Calculations on NaLiPbGeCl6 (R3) with PBEsol+D3 (remark: doubtful: it includes the strain energy of another functional's geometry) yield a ΔHf of -1.47 eV atom⁻¹.

Calculations on Hf2GaB (R3m) with LDA yield a density of states within about 0.4 eV of the Fermi energy of 0.788 states/eV per atom.